Computed values

perovskite SrZrO3 with 2 Ba for Sr in 8 formula units, one quasi-random cell, stress-free by HSE06 on r2SCAN+rVV10 geometries (remark: not checked against measurements) -> energy relative to 0.75 perovskite SrZrO3 + 0.25 perovskite BaZrO3 41.5 meV per formula unit